DFT results

Task: estimate the transition-state theory on r²SCAN+rVV10 (no better than guessing on published processes) result for the initial uptake of RuO4 after the inhibitor aniline (100 Pa; a layer with a one-molecule gap in each cell wherever it stays) on pristine Cu(111) against a methylated amorphous SiO2 model of SiOCH bearing 2.8 Si-CH3 and 1.4 OH groups per nm² (precursor at 10 Pa) (remark: this method missed its lab check on sticking probabilities; first steps on ideal surfaces, not a film's selectivity; one patch of a glass that a learned potential made; the slab may have a lower form; this approach missed its lab check on selectivity; uptake on Cu(111) is rough; uptake on SiOCH is rough).
Answer: log10(R_Cu(111)/R_SiOCH) for uptake at 150 °C 5.9, log10(R_Cu(111)/R_SiOCH) for uptake at 250 °C 4.9 and log10(R_Cu(111)/R_SiOCH) for uptake at 350 °C 10.2